First-principles data

r2SCAN+rVV10 predicts that Hf(10$\bar{1}$0) on top of MgGeN$_2$(100) (remark: this method failed a lab check: work of separation) has a separation work of 3.98 J m⁻².
r2SCAN+rVV10 gives Au(111) on top of SrMg$_2$As$_2$(10$\bar{1}$1), fit 3 (remark: this method failed a lab check: work of separation) a separation work of 1.18 J m⁻².